DFT results

1. orthorhombic Ag₂(BF₄)F₂ (space group No. 26): r²SCAN D_calc 4.25 g/cm^3, signed distance to the hull of all other phases (positive above) 38 meV atom⁻¹, atomization energy per atom 4.00 eV atom⁻¹, electronic density of states at the Fermi level N(E_F) 0.22 per eV per atom